amorphous SiO2 with 4.1 OH/nm², functionalized by O-H* + MoOF4 → O-MoOF3* + HF, reaction MoOF3* + H2 → MoHOF2* + HF, 1.45 nm² cell, gas at 10 Pa / transition-state theory on rev-vdW-DF2//r2SCAN+rVV10 (remark: not checked against measurements; one patch of a glass that a learned potential made; the slab has a lower form) / log10 of the site-normalised net rate (s⁻¹) at 150 °C, parallel reactions not considered: -17.6 / log10 of the site-normalised net rate (s⁻¹) at 250 °C, parallel reactions not considered: -13.8 / log10 of the site-normalised net rate (s⁻¹) at 350 °C, parallel reactions not considered: -11.2 / log10 of the site-normalised net rate (s⁻¹) at 450 °C, parallel reactions not considered: -9.3